Calculated properties

| compound | symmetry | functional | average volume per atom [Å³ per atom] |
|---|---|---|---|
| PbSnBF7 | P1 | r²SCAN | 15.8 |